DFT results

At the DFT-PBEsol level, monoclinic LaAlSe2 (P21) shows a Debye temperature (elastic) of 297.8 K. At the DFT-PBEsol level, tetragonal Sc2GaAlN4 (P4/mmm) shows an average volume per atom of 10.2 Å³ per atom. At the PET-OMat-S (machine-learned potential) level, orthorhombic YNi3Al2 (Cmmm) shows a bulk modulus B of 122 GPa. At the DFT (LDA) level, monoclinic LaPdGa (C2/m) shows an average DOS within approximately ±0.2 eV of the Fermi level of 0.682 states/eV per atom.